DFT results

| Crystal | Symmetry | Functional | Energy of formation [eV/atom] |
|---|---|---|---|
| K2ZnO2 | I4/mmm, tetragonal | revTPSS | -1.3 |
| TaMoO4 | Pbcn, orthorhombic | HSE | -2.4 |
| PbP3 | R-3m, rhombohedral | r²SCAN+rVV10 | 0.0 |
| CrGa4 | Im-3m | r²SCAN | -0.1 |
| CoGa2Al2 | P4mm | r²SCAN | 0.0 |
| Mn31OsN32 | Pm-3m, cubic | r²SCAN | -0.5 |
| Sr15Ti16SnO48 | I4mm, tetragonal | r²SCAN | -3.4 |
| Cs3GaNb4W4O24 | P1, triclinic | r²SCAN+U | -2.5 |